DFT results

NbCl$_{3}$Br (C2/m, monoclinic)
functional: rev-vdW-DF2
bulk elastic modulus: 18 GPa

La$_{4}$AsTe$_{3}$ (I4/mmm, tetragonal)
functional: PBEsol
bulk elastic modulus: 64 GPa

ordered Ta$_{0.25}$Nb$_{0.75}$P (Cm, monoclinic)
functional: SevenNet-l3i5 (machine-learned potential)
bulk elastic modulus: 198 GPa

Sc$_{6}$Co$_{3}$AsP$_{2}$ (C2, monoclinic)
functional: PBEsol
bulk elastic modulus: 115 GPa

InAl$_{2}$C (C2/m, monoclinic)
functional: SevenNet-l3i5 (machine-learned potential)
bulk elastic modulus: 78 GPa

Sc$_{2}$TeSeCl$_{2}$ (C2/c, monoclinic)
functional: PET-MAD-S 1.6+D3(BJ) (machine-learned potential)
bulk elastic modulus: 28 GPa

NbMo$_{2}$N$_{3}$ (P6$_{3}$22, hexagonal)
functional: PBEsol
bulk elastic modulus: 364 GPa

Zr2Ti2BiSb (I4mm)
functional: PET-MAD-S 1.6 (machine-learned potential)
bulk elastic modulus: 100 GPa

Mo$_{4}$Pd$_{7}$Pt (C2, monoclinic)
functional: EAM (force field)
bulk elastic modulus: 144 GPa

GaAlInN$_{3}$ (Cc, monoclinic)
functional: MACE-MPA-0+D3(BJ) (machine-learned potential)
bulk elastic modulus: 171 GPa

Co12Cu3Pd (P-6m2)
functional: PET-OMat-S (machine-learned potential)
bulk elastic modulus: 174 GPa

K2Sc2TeSeS2 (Cm)
functional: r2SCAN
bulk elastic modulus: 43 GPa